Q: What does r2SCAN+rVV10 give for initially bare Cu2O(111) after substitution of 7.3 O per nm², each by 2 Cl (in-plane supercell area: 1.24 nm2) (remark: a rebuilt layer, which a real surface needn't reach; from a provisional projection)?
A: The average ICOHP of the intact Cu–Cu back bonds before surface modification, for a lifted surface Cu that binds 3 added Cl is -1.05 eV and the average ICOHP of the intact back bonds to Cu after modification, for a lifted surface Cu atom bonded to 3 added Cl is -0.39 eV.